First-principles data

When an ordered monolayer of the phosphonic acid C6H6F9O3P (R-PO(OH)2 → RPO3H* + H*, R = 1H,1H,2H,2H-perfluorohexyl, H* on a surface anion) on bare (101)-oriented anatase TiO2 substrate (2.58 molecules per nm², 1 per cell) is calculated with optB88-vdW on rev-vdW-DF2 geometries (remark: this kind of calculation missed its lab check; such changes were mostly too negative), the change in work function on coating (the step in the vacuum level, with no band bending) is -0.01 eV.
We ran DD-PBE0 on an H-occupied O vacancy in amorphous Sn-Zn oxide with Sn:Zn = 2:1 (Fermi level at the conduction band minimum, against ½O2 and ½H2) (remark: a learned potential made the glass; not checked against measurements; some of its traps are shallow in r2SCAN, and may ionise in a larger cell; at some sites another trap is over 1 eV lower) and found that its standard deviation over sites of the formation energy (charge -1) is 0.70 eV.
We ran r2SCAN+rVV10 on the reaction Si-Si + H2S → Si-SH + H-Si of one molecule with one Si-Si bond in a-Si:H with 10 at.% H (H12Si108 model) (at one 2.29 Å bond picked as typical, with the attacked Si bonded to 1 H and 3 Si, and the leaving Si to 4 Si at angles of 103°, 113° and 123° to the bond, at the transition state) (remark: a learned potential made the glass; the attacked bond doesn't fully break) and found that its imaginary wavenumber with the rest of the glass held still is 871 cm-1, its distance from the attacked Si to the leaving Si is 2.31 Å, its distance from the attacked Si to the molecule's S is 2.52 Å, its distance from the molecule's S to the transferred H is 1.88 Å and its distance from the leaving Si to the transferred H is 1.81 Å.
We ran PBE0-D3(BJ) on r2SCAN+rVV10 geometries on the reaction Si-N + HCl → Si-Cl + H-N of one molecule with one Si-N bond in amorphous Si4O5N2 (at one 1.73 Å bond picked as typical, with the attacked Si bonded to 2 O and 2 N, and the leaving N to 3 Si at angles of 107° and 129° to the bond) (remark: a learned potential made the glass; the attacked bond doesn't fully break) and found that its computed gap of the cell at Γ (at the transition state) is 5.87 eV and its computed gap of the cell at Γ (in the product) is 6.18 eV.